Simulation summary

r2SCAN+rVV10 gives the (100) surface of GeSb2Te4 [Pbam] (ending in Sb over Te and Te, from the bulk band edges) an E_vac − E_CBM of 4.24 eV.
r2SCAN+rVV10 predicts that the (110) surface of ordered In0.25Al0.75Sb [No. 215] (top layer InAlSb2, then Al2Sb2, from the bulk band edges) has an E_vac − E_CBM of 3.80 eV.
DFT-HSE06 predicts that the (10-1) surface of cryolite-type Na3AlH6 (top layer H, then H, from the bulk band edges) has an E_vac − E_CBM of 1.41 eV.
DFT-HSE06 gives the (100) surface of FeVMoO7 [No. 2] (top layer O, then O and Fe, from the bulk band edges) an E_vac − E_CBM of 5.09 eV.
DFT-r2SCAN gives the (103) surface of YbHCl [No. 129] (top layer YbCl, then H, from the bulk band edges) an E_vac − E_CBM of 2.03 eV.
r2SCAN+rVV10 predicts that the (110) surface of anti-Ruddlesden-Popper Sr4P2O (top layer a half layer of Sr, then Sr2P2O, from the bulk band edges) has an E_vac − E_CBM of 0.70 eV.
DFT-HSE06 predicts that the (01-11) surface of Cs2TcF6 [No. 164] (top layer 2 F, then F, from the bulk band edges) has an E_vac − E_CBM of 3.06 eV.
DFT-HSE06 predicts that the (110) surface of Ca2CoSi2O7 [P-421m] (ending in Ca over 2 O, from the bulk band edges) has an E_vac − E_CBM of 1.16 eV.
DFT-r2SCAN predicts that the (110) surface of Li2SrGeS4 [No. 121] (top layer a half layer of Li, then S, from the bulk band edges) has an E_vac − E_CBM of 2.92 eV.
DFT-HSE06 gives the (110) surface of YCu2O4 [No. 88] (top layer O, then Y, from the bulk band edges) an E_vac − E_CBM of 4.39 eV.
DFT-HSE06 predicts that the (110) surface of Sr2FeSbO6 [No. 87] (top layer Sr2O2, then O, from the bulk band edges) has an E_vac − E_CBM of 1.16 eV.
DFT-HSE06 predicts that the (101) surface of Cu2InGaTe4 [No. 82] (top layer Cu, then Te, from the bulk band edges) has an E_vac − E_CBM of 3.92 eV.